buetschliite (K<sub>2</sub>CaC<sub>2</sub>O<sub>6</sub>) by DFT-PBE → formation energy per atom -2.0 eV per atom
D022 Al<sub>3</sub>Ti by DFT-PBEsol → formation energy per atom -0.4 eV per atom; vs experiment: formation enthalpy = -142.3 kJ/mol (γ)
wurtzite CdSe (P6<sub>3</sub>mc) by r²SCAN+D3 (remark: the highest of several in any direction) → zone-center LO phonon frequency 207 cm-1; vs experiment: zone-centre LO phonon = 218 cm⁻¹ (hexagonal, infrared lattice spectra)
lead manganese oxide Pb<sub>2</sub>MnO<sub>4</sub> (P-42<sub>1</sub>c) by r²SCAN+rVV10 → site-resolved spin magnetic moment of Mn 2.46 μB